DFT results

compound  symmetry  theory  result
C11H16Cl2CuN4  P-1  r²SCAN+rVV10  second-order elastic constant C11 31.5 GPa; second-order elastic constant C12 14.3 GPa; second-order elastic constant C13 12.6 GPa; second-order elastic constant C22 38.4 GPa; second-order elastic constant C23 28.6 GPa; second-order elastic constant C33 41.3 GPa
UNiGe  Pnma  DFT (r2SCAN)  second-order elastic constant C44 64.0 GPa; second-order elastic constant C55 70.3 GPa; second-order elastic constant C66 70.0 GPa